Calculated properties

formula	system	method	remark	result
interstitial H in amorphous In-Ga-Zn oxide (In:Ga:Zn = 2:2:1)	-	DFT-HSE06	a learned potential made the glass; not checked against measurements	standard deviation over sites of the lowest single-hop barrier (charge +1, the proton moves to another O) 0.20 eV
gas-phase reaction Ga(vinyl)Cl2 → GaHCl2 + C2H2	-	PBE0-D3(BJ)	not checked against measurements	reaction enthalpy at 298 K 197.0 kJ/mol; reaction entropy at 298 K and 1 bar 137 J/(mol K)
amorphous InGaZnO4 generated with a cooling rate of 3 K/ps	In atom (bonded to 4 O; to 5 O without the defect; 2.48 Å from the defect) at an O vacancy (charge +2; the missing O was bonded to 2 In, 1 Ga and 1 Zn; nearest metals In at 2.4 Å, In at 2.5 Å, Zn at 2.5 Å, Ga at 2.9 Å and Ga at 3.4 Å)	LAK on r2SCAN geometries	such values missed their lab check, which had only other elements; a learned potential made the glass	quadrupole coupling C_Q of ¹¹⁵In 312 MHz
indium zinc oxide (amorphous, 1 In per 5 Zn)	Zn atom (bonded to 4 O; 2.75 Å from the defect) at interstitial H (charge -1; as H on metal; nearest metals Zn at 1.6 Å, Zn at 1.7 Å, Zn at 2.7 Å, Zn at 2.8 Å and In at 2.8 Å)	DFT-r2SCAN	such values missed their lab check; a learned potential made the glass; usually not the lowest form at this charge	quadrupole coupling C_Q of ⁶⁷Zn 21.0 MHz; field-gradient asymmetry η 0.76